WMo2O8 (space group P-3m1), +3% (0001) biaxial strain, out-of-plane dimension fixed; r²SCAN+rVV10; mean nearest-neighbour distance 1.796 Å; d_min(O–first shell) 1.704 Å; maximum first-shell O–neighbour separation r_max 1.948 Å